Computed values

formula  space group  method  result
Cu₃F₁₂NaRb₄  I4/mmm  r2SCAN  mean atomic volume 14 Å3/atom
Ni₆SnV  P4/mmm  r2SCAN  density of states at the Fermi level with spin-orbit coupling 0.60 per eV per atom
C12H8O2S  P21  r2SCAN+rVV10  ΔE(VB1–VB2) 0.11 eV
Al₄ErMo₂  I4/mmm  r2SCAN  reflectivity for light of wavelength 450 nm 46 %; reflectivity for light of wavelength 550 nm 47 %; reflectivity for light of wavelength 633 nm 53 %; reflectivity for light of wavelength 650 nm 53 %
AgBa₄Ga₃  Pmm2  r2SCAN  Ga 4p orbital occupancy per atom 2.9; normalized first moment of the occupied Ga 4p projected density of states about E_F -1.51 eV
Cl₂HK  I4/mcm  HSE06  computed minimum direct band gap 7.02 eV; computed E_gap with SO coupling 6.99 eV
HfIrPd₂  P4/mmm  r2SCAN  modulus of rigidity 106 GPa; tensile modulus 275 GPa; Poisson's ratio (μ) 0.30; mass density 15.5 g/cc; B 226 GPa; A_U 0.31
KCdBe2F8  C2/m  r2SCAN  electron effective mass for density of states calculations 13 m0; effective density of states in the conduction band at 300 K 1.2e+21 cm⁻³; hole mass 3.0 m0; density-of-states mass m_d* for holes 4.6 m0; hole effective density of states (Nv) at 300 K 2.5e+20 cm⁻³; ΔE to next VB (same spin) 0.10 eV
C5H9Cl2N3  P21/c  r2SCAN+rVV10  hole effective mass m_h* at 3° from the (100) normal 4.1 m0; hole effective mass along the b axis 5.5 m0; hole effective mass at 3° from the c axis 13 m0
CoMgO₂  P2₁/m  r2SCAN+U  hole effective mass along the b axis 3.5 m0; hole effective mass at 16° from the c axis 13 m0; hole effective mass m_h* at 16° from the (100) normal 32 m0
Al₂Ga₃Sc₃  Cmcm  r2SCAN  volume-specific absorption cross-section σ_abs/V of a small sphere in H₂O (400–700 nm) 15 μm²/μm³; volume-specific absorption cross-section σ_abs/V of a small sphere in H₂O (700–1350 nm) 5.5 μm²/μm³
AlMnV₂  Immm  r2SCAN  mean local plus induced spin moment per V atom 1.67 μ_B; mean local plus induced spin moment per Mn atom 2.63 μ_B